W2RuB2 (Cmmm) | r²SCAN | mass density 14.66 g/cm3 | cohesive energy (E_coh) 7.17 eV per atom | density of states at the Fermi energy 0.46 per eV per atom
Na3RhTe6 (R-3c) | r2SCAN+rVV10 | mass density 5.40 g/cm3 | decomposition energy ΔEd (compound minus competing phases) 111 meV/atom | cohesive energy (E_coh) 2.98 eV per atom
InAlTe3 (C2/m) | vdW-DF3-opt2 | mass density 5.15 g/cm3 | decomposition energy ΔEd (compound minus competing phases) 64 meV/atom | density of states at the Fermi energy 0.32 per eV per atom
GdPtSn (Pnma) | r²SCAN | mass density 11.73 g/cm3 | decomposition energy ΔEd (compound minus competing phases) 14 meV/atom | cohesive energy (E_coh) 5.44 eV per atom | density of states at the Fermi energy 0.43 per eV per atom
ZrNbC2 (I41/amd) | r²SCAN | mass density 7.15 g/cm3 | decomposition energy ΔEd (compound minus competing phases) 19 meV/atom | cohesive energy (E_coh) 7.66 eV per atom | density of states at the Fermi energy 0.28 per eV per atom
CuAuSnTe3 (Cc) | HSE06 | mass density 6.83 g/cm3 | decomposition energy ΔEd (compound minus competing phases) 23 meV/atom
Zr2ZnGa7 (Immm) | PBE | mass density 6.83 g/cm3 | decomposition energy ΔEd (compound minus competing phases) 19 meV/atom | cohesive energy (E_coh) 3.56 eV per atom | density of states at the Fermi energy 0.31 per eV per atom
MgSiO2(OH)2 (Pm) | r2SCAN+rVV10 | mass density 3.43 g/cm3 | decomposition energy ΔEd (compound minus competing phases) 114 meV/atom | cohesive energy (E_coh) 5.09 eV per atom; vs expt.: MgSiO2(OH)2 (phase H, Pnnm): density = 3.466 g/cm³
molybdenum tetrachloride (Immm) | r2SCAN+rVV10 | mass density 3.40 g/cm3 | decomposition energy ΔEd (compound minus competing phases) 12 meV/atom | cohesive energy (E_coh) 3.41 eV per atom | density of states at the Fermi energy 0.41 per eV per atom; vs expt.: MoCl4 (phase not stated): density = 3.192 g/cm³, cohesive energy = 3.37 eV per atom (heats of formation)
Na5LiO3 (C2/m) | PBE | mass density 2.22 g/cm3 | decomposition energy ΔEd (compound minus competing phases) 33 meV/atom | cohesive energy (E_coh) 3.09 eV per atom
CoIr (P4/mmm) | r²SCAN | mass density 16.51 g/cm3 | decomposition energy ΔEd (compound minus competing phases) 67 meV/atom | cohesive energy (E_coh) 5.86 eV per atom | density of states at the Fermi energy 0.96 per eV per atom
indium oxyfluoride (P42/m) | r²SCAN | mass density 6.19 g/cm3 | decomposition energy ΔEd (compound minus competing phases) 59 meV/atom | cohesive energy (E_coh) 4.28 eV per atom; vs expt.: InOF (Fddd): density = 6.6 g/cm³
Mg5Ir2Pt (P4/mmm) | r²SCAN | mass density 9.17 g/cm3 | cohesive energy (E_coh) 4.02 eV per atom | density of states at the Fermi energy 0.267 per eV per atom
Cs4BeSeF4 (P3m1) | r²SCAN | mass density 4.28 g/cm3 | decomposition energy ΔEd (compound minus competing phases) 41 meV/atom | cohesive energy (E_coh) 3.92 eV per atom
Na2AlMoF6 (I4/mmm) | r2SCAN+U | mass density 3.03 g/cm3 | decomposition energy ΔEd (compound minus competing phases) 435 meV/atom
thallium(I) arsenate (P63) | PBE | mass density 6.32 g/cm3 | cohesive energy (E_coh) 3.76 eV per atom
YSn3 (Amm2) | r²SCAN | mass density 6.84 g/cm3 | decomposition energy ΔEd (compound minus competing phases) 118 meV/atom | cohesive energy (E_coh) 3.84 eV per atom | density of states at the Fermi energy 0.45 per eV per atom
Cu2TeS3 (Cc) | PBE | mass density 4.69 g/cm3 | decomposition energy ΔEd (compound minus competing phases) 54 meV/atom | cohesive energy (E_coh) 3.19 eV per atom
TlCr2F7 (Imma) | r2SCAN+U | mass density 5.01 g/cm3 | decomposition energy ΔEd (compound minus competing phases) 52 meV/atom
KOH·4H2O (Cmm2) | r²SCAN | mass density 1.77 g/cm3 | decomposition energy ΔEd (compound minus competing phases) 30 meV/atom | cohesive energy (E_coh) 3.53 eV per atom
Ba2PbI3F3 (P4/nmm) | r2SCAN+rVV10 | mass density 6.18 g/cm3 | decomposition energy ΔEd (compound minus competing phases) 26 meV/atom | cohesive energy (E_coh) 4.32 eV per atom
Pr5Si3O12N (Pm) | r²SCAN | mass density 5.73 g/cm3
Eu2IrPtSn4 (Amm2) | r²SCAN | mass density 10.22 g/cm3 | decomposition energy ΔEd (compound minus competing phases) 2 meV/atom | cohesive energy (E_coh) 4.51 eV per atom | density of states at the Fermi energy 0.49 per eV per atom
LaMnRhGe2 (I-4m2) | r²SCAN | mass density 7.75 g/cm3 | decomposition energy ΔEd (compound minus competing phases) -3 meV/atom | cohesive energy (E_coh) 4.88 eV per atom | density of states at the Fermi energy 0.43 per eV per atom